Formula  Symmetry  System  Theory  Specific surface energy [J/m2]
hexagonal TaWN2  P-6m2, No. 187  (11-20) face, 7.3 Å thin film  PET-OMAD-S (machine-learned potential)  2.46